compound; space group; theory; result
tetragonal Sr2Pd4ZnAs3; P-4m2, No. 115; r2SCAN; "mean Bader basin volume (Sr) 18.1 Å³; mean Bader basin volume (Pd) 20.5 Å³; mean Bader basin volume (Zn) 15.1 Å³; mean Bader basin volume (As) 21.2 Å³"
Ag4Au3Zn; Immm; r2SCAN; "mean Bader basin volume (Ag) 16.5 Å³; mean Bader basin volume (Au) 19.3 Å³; mean Bader basin volume (Zn) 12.8 Å³"
orthorhombic Eu3GdV4O16; C222, No. 21; r2SCAN; "mean Bader basin volume (Eu) 14.5 Å³; mean Bader basin volume (Gd) 14.0 Å³; mean Bader basin volume (V) 7.5 Å³; mean Bader basin volume (O) 15.4 Å³"
n = 3 Ruddlesden-Popper Ca4Ti3O10; -; r2SCAN; "mean Bader basin volume (Ca) 11.6 Å³; mean Bader basin volume (Ti) 6.7 Å³; mean Bader basin volume (O) 13.2 Å³"